Calculated properties

When Cd5SSe2Te2 [R3m] is calculated with PET-OMAD-S (machine-learned potential), the bulk modulus B_0 is 62 GPa.
When In2Ga2STe2Se [Pm] is calculated with rVV10, the bulk modulus B_0 is 26 GPa.
We ran PET-OMAD-S (machine-learned potential) on Ca2AgInSe4 [I-42m] and found that its bulk modulus B_0 is 40 GPa.
We ran PBEsol on Ga4Al2Sb3As3 [P-4m2] and found that its bulk modulus B_0 is 59 GPa.
We ran optB88-vdW on Ba2SbZnN [P4/mmm] and found that its bulk modulus B_0 is 45 GPa.
We ran MACE-MPA-0 (machine-learned potential) on Zr6CoSe2 [P-62m] and found that its bulk modulus B_0 is 143 GPa.
When RhAl3 [Pmmn] is calculated with PET-OMat-S (machine-learned potential), the bulk modulus B_0 is 116 GPa.
When ordered CoSi0.5Ge1.5 [Pn-3m] is calculated with PET-OMAD-S (machine-learned potential), the bulk modulus B_0 is 153 GPa.
When YScN2 [P3m1] is calculated with PBEsol, the bulk modulus B_0 is 188 GPa.
When AgZnIn2 [Amm2] is calculated with PET-OMat-S (machine-learned potential), the bulk modulus B_0 is 44 GPa.
When RbInBr6 [P1] is calculated with HSE06, the bulk modulus B_0 is 3 GPa.
When Mg4SnSiO8 [I-4] is calculated with rigid-ion Morse (force field), the bulk modulus B_0 is 99 GPa.